DFT results

antifluorite Mg2Ge (Fm-3m, No. 225) / r2SCAN / average Bader volume per Mg atom: 7.3 Å³ / average Bader volume per Ge atom: 50.0 Å³